Task: estimate the MACE-MPA-0 (machine-learned potential) result for rock-salt GeTe(100) (6.0-Å-thick slab) (remark: doubtful: the cells may differ in a second way, such as a distortion that only some of them made, so their differences needn't come from the stated change).
Answer: E_surf 0.10 J m⁻²

Q: What does BLYP give for ordered TiSi₀.₅Ge₀.₅(100) [Pmn2₁] (7.3-Å-thick slab)?
A: The E_surf is 1.17 J m⁻².

Experiment gives Fe (Im-3m) a mean surface energy of 1.95 J/m².
Task: estimate the r²SCAN result for bcc Fe(001) [Im-3m] (12.7-Å-thick slab) (remark: doubtful: it includes the strain energy of another functional's geometry).
Answer: E_surf 2.34 J m⁻²

Task: estimate the PET-OMat-S (machine-learned potential) result for ordered W₀.₅Mo₀.₅Ni₂(100) [C2/m] (3.8-Å-thick slab).
Answer: E_surf 2.52 J m⁻²